Computed values

Q: What does DD-RSH-CAM give for silicon replacing magnesium (SiMg) in ordered Mg0.75Cd0.25Te [#215] (an ordered alloy) (remark: a charge may not be stable)?
A: The zero phonon line (electron capture at charge +2) is 1.75 eV, the relaxation energy (electron capture at charge +2) is 0.48 eV, the mean phonon energy (electron capture at charge +2) is 20 meV, the lower bound on the Huang Rhys factor (electron capture at charge +2) is 23.7, the classical barrier to nonradiative capture (electron capture at charge +2) is 0.84 eV and the emission peak if radiative (electron capture at charge +2) is 1.27 eV.

Task: estimate the DD-RSH-CAM result for an iron interstitial defect (Fe_i) in C-type Dy2O3 (remark: a lower state may be missing; this method missed its lab check on levels).
Answer: zero phonon line (electron capture at charge +3) 3.83 eV, relaxation energy (electron capture at charge +3) 1.45 eV, emission peak if radiative (electron capture at charge +3) 2.38 eV and emission width at 300 K (electron capture at charge +3) 0.80 eV

Task: estimate the r2SCAN with HSE06 band edges result for hydrogen replacing antimony (HSb) in ordered AlSb0.125As0.875 [#216] (an ordered alloy).
Answer: zero phonon line (electron capture at charge +2) 0.90 eV, relaxation energy (electron capture at charge +2) 0.49 eV and classical barrier to nonradiative capture (electron capture at charge +2) 0.08 eV

Q: What does DD-RSH-CAM give for strontium replacing aluminum (SrAl) in ordered Ga0.75Al0.25P [#215] (an ordered alloy) (remark: this method missed its lab check on levels)?
A: The zero phonon line (electron capture at charge 0) is 1.60 eV, the relaxation energy (electron capture at charge 0) is 0.17 eV, the mean phonon energy (electron capture at charge 0) is 28 meV, the classical barrier to nonradiative capture (electron capture at charge 0) is 2.98 eV, the emission peak if radiative (electron capture at charge 0) is 1.43 eV and the emission width at 300 K (electron capture at charge 0) is 0.23 eV.

Task: estimate the r2SCAN+rVV10 with HSE06 band edges result for rhenium replacing germanium (ReGe) in ordered GeSe0.25S0.75 [#2] (an ordered alloy, on the 2i site with 2 S + 1 Se neighbours at a mean 2.48 Å).
Answer: zero phonon line (electron capture at charge 0) 1.02 eV, relaxation energy (electron capture at charge 0) 0.19 eV, mean phonon energy (electron capture at charge 0) 23 meV, lower bound on the Huang Rhys factor (electron capture at charge 0) 8.1, classical barrier to nonradiative capture (electron capture at charge 0) 0.92 eV and emission width at 300 K (electron capture at charge 0) 0.24 eV

Task: estimate the DD-RSH-CAM result for Se on O's site in wurtzite BeO [P63mc].
Answer: zero phonon line (electron capture at charge +1) 8.12 eV, relaxation energy (electron capture at charge +1) 1.58 eV, mean phonon energy (electron capture at charge +1) 92 meV, lower bound on the Huang Rhys factor (electron capture at charge +1) 17.1, classical barrier to nonradiative capture (electron capture at charge +1) 6.79 eV and emission peak if radiative (electron capture at charge +1) 6.55 eV

Task: estimate the DD-RSH-CAM result for germanium replacing indium (GeIn) in ordered In0.25Al0.75P [#215] (an ordered alloy) (remark: this method missed its lab check on levels).
Answer: zero phonon line (hole capture at charge 0) 2.25 eV, relaxation energy (hole capture at charge 0) 0.15 eV, mean phonon energy (hole capture at charge 0) 45 meV, lower bound on the Huang Rhys factor (hole capture at charge 0) 3.3, classical barrier to nonradiative capture (hole capture at charge 0) 7.51 eV and emission peak if radiative (hole capture at charge 0) 2.11 eV

Task: estimate the r2SCAN with HSE06 band edges + a polaron self-interaction correction result for lithium replacing gallium (LiGa) in α-Ga2O3 [#167].
Answer: zero phonon line (electron capture at charge -1) 2.97 eV, relaxation energy (electron capture at charge -1) 1.21 eV, mean phonon energy (electron capture at charge -1) 56 meV, lower bound on the Huang Rhys factor (electron capture at charge -1) 21.5, classical barrier to nonradiative capture (electron capture at charge -1) 0.64 eV and emission width at 300 K (electron capture at charge -1) 0.69 eV

Q: What does DFT-HSE06 give for a ruthenium interstitial defect (Ru_i) in normal spinel Al2MgO4 (remark: a lower state may be missing; this method missed its lab check on levels)?
A: The zero phonon line (electron capture at charge +3) is 4.64 eV, the relaxation energy (electron capture at charge +3) is 0.99 eV, the mean phonon energy (electron capture at charge +3) is 89 meV, the classical barrier to nonradiative capture (electron capture at charge +3) is 3.38 eV, the emission peak if radiative (electron capture at charge +3) is 3.65 eV and the emission width at 300 K (electron capture at charge +3) is 0.72 eV.

Q: What does r2SCAN+rVV10 with HSE06 band edges give for cobalt replacing zinc (CoZn) in ordered Mg0.5Zn0.5Se [#115] (an ordered alloy) (remark: this method missed its lab check on levels)?
A: The zero phonon line (hole capture at charge -1) is 2.67 eV, the relaxation energy (hole capture at charge -1) is 0.24 eV, the mean phonon energy (hole capture at charge -1) is 30 meV, the lower bound on the Huang Rhys factor (hole capture at charge -1) is 8.2, the classical barrier to nonradiative capture (hole capture at charge -1) is 6.03 eV and the emission width at 300 K (hole capture at charge -1) is 0.28 eV.

Task: estimate the DFT-HSE06 result for barium replacing zinc (BaZn) in ordered Mg0.5Zn0.5O [#26] (an ordered alloy).
Answer: zero phonon line (electron capture at charge +1) 3.64 eV, relaxation energy (electron capture at charge +1) 0.97 eV, mean phonon energy (electron capture at charge +1) 50 meV, lower bound on the Huang Rhys factor (electron capture at charge +1) 19.5, classical barrier to nonradiative capture (electron capture at charge +1) 1.85 eV and emission peak if radiative (electron capture at charge +1) 2.67 eV

Task: estimate the r2SCAN with HSE06 band edges result for a platinum interstitial defect (Pt_i) in CN4Si2 [#41] (remark: a lower state may be missing).
Answer: zero phonon line (hole capture at charge -2) 3.59 eV, relaxation energy (hole capture at charge -2) 0.82 eV, mean phonon energy (hole capture at charge -2) 96 meV, classical barrier to nonradiative capture (hole capture at charge -2) 2.35 eV and emission width at 300 K (hole capture at charge -2) 0.68 eV

Q: What does r2SCAN with HSE06 band edges give for a carbon interstitial defect (C_i) in luzonite Ga0.75Al0.25As [#215] (an ordered alloy) (remark: a lower state may be missing)?
A: The zero phonon line (hole capture at charge -1) is 1.02 eV, the relaxation energy (hole capture at charge -1) is 0.33 eV, the mean phonon energy (hole capture at charge -1) is 34 meV, the lower bound on the Huang Rhys factor (hole capture at charge -1) is 9.7, the classical barrier to nonradiative capture (hole capture at charge -1) is 0.37 eV and the emission width at 300 K (hole capture at charge -1) is 0.33 eV.

Q: What does r2SCAN with HSE06 band edges give for chromium replacing magnesium (CrMg) in ordered Mg0.25Zn0.75Se [#215] (an ordered alloy) (remark: this method missed its lab check on levels)?
A: The zero phonon line (electron capture at charge +1) is 1.68 eV, the relaxation energy (electron capture at charge +1) is 0.31 eV, the mean phonon energy (electron capture at charge +1) is 22 meV, the lower bound on the Huang Rhys factor (electron capture at charge +1) is 13.9, the classical barrier to nonradiative capture (electron capture at charge +1) is 1.52 eV and the emission width at 300 K (electron capture at charge +1) is 0.31 eV.

Task: estimate the DFT-HSE06 result for nickel replacing zinc (NiZn) in O4SnZn2 [#91] (on the 4a site with 6 O neighbours at a mean 2.13 Å) (remark: this method missed its lab check on levels).
Answer: zero phonon line (electron capture at charge +1) 2.34 eV, relaxation energy (electron capture at charge +1) 1.24 eV, mean phonon energy (electron capture at charge +1) 68 meV, lower bound on the Huang Rhys factor (electron capture at charge +1) 18.3, classical barrier to nonradiative capture (electron capture at charge +1) 0.24 eV and emission peak if radiative (electron capture at charge +1) 1.09 eV

Task: estimate the r2SCAN with HSE06 band edges result for a substitutional tantalum atom (TaGe) in Ge-I (remark: an unsure finite-size correction; this method missed its lab check on levels).
Answer: zero phonon line (electron capture at charge 0) 0.45 eV

Task: estimate the DFT-HSE06 result for tin replacing zinc (SnZn) in ordered Mg0.125Zn0.875Se [#216] (an ordered alloy, on the 4b site with 4 Se neighbours at a mean 2.47 Å).
Answer: zero phonon line (electron capture at charge +2) 1.29 eV, relaxation energy (electron capture at charge +2) 0.49 eV, mean phonon energy (electron capture at charge +2) 23 meV, lower bound on the Huang Rhys factor (electron capture at charge +2) 21.1, classical barrier to nonradiative capture (electron capture at charge +2) 0.32 eV and emission peak if radiative (electron capture at charge +2) 0.80 eV

Task: estimate the DD-RSH-CAM result for a tantalum interstitial defect (Ta_i) in ordered ZnSe0.25S0.75 [#215] (an ordered alloy) (remark: a lower state may be missing; this method missed its lab check on levels).
Answer: zero phonon line (electron capture at charge +3) 2.76 eV, relaxation energy (electron capture at charge +3) 0.27 eV, mean phonon energy (electron capture at charge +3) 31 meV, lower bound on the Huang Rhys factor (electron capture at charge +3) 8.5, classical barrier to nonradiative capture (electron capture at charge +3) 5.84 eV and emission peak if radiative (electron capture at charge +3) 2.50 eV

Q: What does DD-RSH-CAM give for copper replacing germanium (CuGe) in zinc-blende Ge0.5Si0.5 (remark: a charge may not be stable; this method missed its lab check on levels)?
A: The zero phonon line (electron capture at charge 0) is 0.68 eV, the relaxation energy (electron capture at charge 0) is 0.18 eV, the mean phonon energy (electron capture at charge 0) is 31 meV, the lower bound on the Huang Rhys factor (electron capture at charge 0) is 5.6, the classical barrier to nonradiative capture (electron capture at charge 0) is 0.35 eV and the emission peak if radiative (electron capture at charge 0) is 0.50 eV.

Q: What does DD-RSH-CAM give for Ir on Ti's site in tetragonal PbTiO3 [P4mm]?
A: The zero phonon line (electron capture at charge 0) is 2.29 eV, the relaxation energy (electron capture at charge 0) is 0.92 eV, the mean phonon energy (electron capture at charge 0) is 72 meV, the classical barrier to nonradiative capture (electron capture at charge 0) is 0.51 eV, the emission peak if radiative (electron capture at charge 0) is 1.37 eV and the emission width at 300 K (electron capture at charge 0) is 0.65 eV.

Task: estimate the DFT-HSE06 result for vanadium (V, which isn't a vacancy) on Si's site in Si2ON2 [Cmc21] (remark: this method missed its lab check on levels).
Answer: zero phonon line (electron capture at charge 0) 3.30 eV, relaxation energy (electron capture at charge 0) 0.95 eV, mean phonon energy (electron capture at charge 0) 114 meV, lower bound on the Huang Rhys factor (electron capture at charge 0) 8.4, classical barrier to nonradiative capture (electron capture at charge 0) 1.45 eV and emission peak if radiative (electron capture at charge 0) 2.35 eV